Calculations on CrPt4AuP (space group P4/mmm) with BEEF-vdW yield a volume of 16.1 Å³/atom.